{"compound": "bare molybdenum(110)", "system": "tetrakis(dimethylamido)hafnium adsorbed on a full inhibitor layer of acetylacetone (enol) (bound by Hacac → C5H7O2* + ½ H2; 3.3 per nm²), 1.54 nm² supercell, gas pressure 10 Pa", "method": "transition-state theory on r2SCAN+rVV10", "remark": "not checked against measurements; with estimated vibrations", "log10 of the equilibrium fractional coverage by the intact molecule at 250 °C, ignoring reactions": -8.7}
{"compound": "bare W(110)", "system": "bis(ethylbenzene)molybdenum adsorbed on a full inhibitor layer of (dimethylamino)trimethylsilane (bound by SiMe3(NMe2) → SiC5H14N* + ½ H2; 2.0 per nm²), 1.48 nm² cell, gas at 10 Pa", "method": "transition-state theory on r2SCAN+rVV10", "remark": "not checked against measurements; a structure isn't fully relaxed; with estimated vibrations", "log10 of the equilibrium fractional coverage by the intact molecule at 250 °C, ignoring reactions": -8.0}
{"compound": "bare Ru(0001)", "system": "tricarbonyl(2,3-dimethylbutadiene)ruthenium adsorbed on a full inhibitor layer of acetic acid (bound by AcOH → C2H3O2* + ½ H2; 7.6 per nm²), less one molecule per cell,, 1.57 nm² cell, gas at 10 Pa", "method": "transition-state theory on r2SCAN+rVV10", "remark": "not checked against measurements; with estimated vibrations", "log10 of the equilibrium fractional coverage by the intact molecule at 250 °C, ignoring reactions": -10.2}
{"compound": "a-HfO2 (6.7 OH/nm²)", "system": "trimethylaluminium adsorbed, 1.19 nm² supercell, gas pressure 10 Pa", "method": "transition-state theory on r2SCAN+rVV10", "remark": "not checked against measurements; one patch of a glass that a learned potential made", "log10 of the equilibrium fractional coverage by the intact molecule at 250 °C, ignoring reactions": -0.1}
{"compound": "amorphous SiO2 with 4.1 OH per nm²", "system": "MoCl5 adsorbed on a full inhibitor layer of butylphosphonic acid (bound by BuPO3H2 + OH* → PC4H10O3* + H2O; 3.4 per nm²), less one molecule per cell,, 1.45 nm² cell, gas at 10 Pa", "method": "transition-state theory on r2SCAN+rVV10", "remark": "not checked against measurements; one patch of a glass that a learned potential made; the slab has a lower form; with estimated vibrations", "log10 of the equilibrium fractional coverage by the intact molecule at 400 °C, ignoring reactions": -1.5}
{"compound": "amorphous InGaZnO4 with 6.9 OH per nm²", "system": "bis(ethylcyclopentadienyl)ruthenium adsorbed on a full inhibitor layer of butanethiol (bound by BuSH + OH* → C4H9S* + H2O; 5.2 per nm²), less one molecule per cell,, 1.16 nm² cell, gas at 10 Pa", "method": "transition-state theory on r2SCAN+rVV10", "remark": "not checked against measurements; one patch of a glass that a learned potential made; the slab has a lower form; with estimated vibrations", "log10 of the equilibrium fractional coverage by the intact molecule at 250 °C, ignoring reactions": -8.5}
{"compound": "a-Al2O3 (7.2 OH/nm²)", "system": "MoCl5 adsorbed on a full inhibitor layer of benzenethiol (bound by PhSH + OH* → C6H5S* + H2O; 2.7 per nm²), 1.11 nm² supercell, gas pressure 10 Pa", "method": "transition-state theory on HSE06-D3(BJ)//r2SCAN+rVV10", "remark": "not checked against measurements; one patch of a glass that a learned potential made; the slab has a lower form; with estimated vibrations", "log10 of the equilibrium fractional coverage by the intact molecule at 400 °C, ignoring reactions": -2.3}
{"compound": "hydroxylated monoclinic ZrO2(-111), with 4.5 bridging OH per nm²", "system": "bis(ethylcyclopentadienyl)ruthenium adsorbed on a full inhibitor layer of 3-hexyne (bound by hexyne + H* → C6H11*; 3.0 per nm²), 1.33 nm² cell, gas at 10 Pa", "method": "transition-state theory on HSE06-D3(BJ)//r2SCAN+rVV10", "remark": "not checked against measurements; with estimated vibrations", "log10 of the equilibrium fractional coverage by the intact molecule at 250 °C, ignoring reactions": -8.5}
{"compound": "pristine (100) surface of TiN", "system": "bis(ethylcyclopentadienyl)ruthenium adsorbed on a full inhibitor layer of N,N-dimethylaniline (bound by PhNMe2 → C8H10N* + ½ H2; 2.2 per nm²), 1.78 nm² supercell, gas pressure 10 Pa", "method": "transition-state theory on r2SCAN+rVV10", "remark": "not checked against measurements; its electronic state is in doubt; with estimated vibrations", "log10 of the equilibrium fractional coverage by the intact molecule at 250 °C, ignoring reactions": -7.5}
{"compound": "bare Cu(111)", "system": "HfCl4 adsorbed on a full inhibitor layer of (dimethylamino)dimethyl(octyl)silane (bound by SiMe2(nOct)(NMe2) → SiC12H28N* + ½ H2; 1.3 per nm²), less one molecule per cell,, 1.48 nm² cell, gas at 10 Pa", "method": "transition-state theory on rev-vdW-DF2//r2SCAN+rVV10", "remark": "not checked against measurements; with estimated vibrations", "log10 of the equilibrium fractional coverage by the intact molecule at 250 °C, ignoring reactions": -1.9}
{"compound": "β-Si3N4(0001) with 6.0 × 10¹⁴ cm⁻² OH and 6.0 × 10¹⁴ cm⁻² NH", "system": "tetrakis(dimethylamido)hafnium adsorbed, 1.50 nm² supercell, gas pressure 10 Pa", "method": "transition-state theory on HSE06-D3(BJ)//r2SCAN+rVV10", "remark": "not checked against measurements; the slab has a lower form", "log10 of the equilibrium fractional coverage by the intact molecule at 250 °C, ignoring reactions": -7.5}
{"compound": "a-TiO2 (4.1 OH/nm²)", "system": "tricarbonyl(trimethylenemethane)ruthenium adsorbed on a full inhibitor layer of ethanol (bound by EtOH + OH* → C2H5O* + H2O; 4.1 per nm²), less one molecule per cell,, 1.46 nm² supercell, gas pressure 10 Pa", "method": "transition-state theory on rev-vdW-DF2//r2SCAN+rVV10", "remark": "not checked against measurements; one patch of a glass that a learned potential made; with estimated vibrations", "log10 of the equilibrium fractional coverage by the intact molecule at 250 °C, ignoring reactions": -9.5}
{"compound": "Si(100)-(2×1), with one H on each dimer atom", "system": "tetrakis(dimethylamido)hafnium adsorbed on a full inhibitor layer of butylphosphonic acid (bound by BuPO3H2 + H* → PC4H10O3* + H2; 5.1 per nm²), 1.18 nm² cell, gas at 10 Pa", "method": "transition-state theory on rev-vdW-DF2//r2SCAN+rVV10", "remark": "not checked against measurements; with estimated vibrations", "log10 of the equilibrium fractional coverage by the intact molecule at 250 °C, ignoring reactions": -9.1}